With rev-vdW-DF2, we obtain for atomic H adsorbed on Al-terminated θ-CuAl2(001) precovered with 6.8 CH3 per nm² (slab cell with a surface area of 1.46 nm²) (remark: the surface itself rearranges) a sum of net atomic Bader charges over the adsorbate of -0.81 e, a work function change upon adsorption, ΔΦ of 0.00 eV and a wavenumber of the stiffest harmonic adsorbate mode of 1580 cm-1.

Calculations on H2O2 adsorbed on bare RuAl(110) (coverage 1.00 per nm², intact) with r2SCAN+rVV10 (remark: at best metastable, as a reacted form is lower in r2SCAN+rVV10) yield an adsorbate charge state from Bader charge analysis (net charge, electron gain negative) of -0.06 e and an adsorption-induced work function change of -0.01 eV.

With rev-vdW-DF2, we obtain for the Al/Ni-terminated NiAl(110) surface with adsorbed Ni(CH3CH(CH3)NCHCHNC(CH3)CH3) a sum of net atomic Bader charges over the adsorbate of -0.71 e, a Δφ on adsorption at 1.64 nm² per adsorbate of -0.93 eV and a wavenumber of the stiffest harmonic adsorbate mode of 3098 cm-1.

Calculations on SiH2SiH2 adsorbed on the Si-terminated (10-11) surface of hexagonal MoSi2 with rev-vdW-DF2 (remark: some starts fell apart, so it may be short-lived) yield a sum of net atomic Bader charges over the adsorbate of -0.51 e, a Δφ on adsorption at 1.07 nm² per adsorbate of -0.36 eV and a wavenumber of the stiffest harmonic adsorbate mode of 2113 cm-1.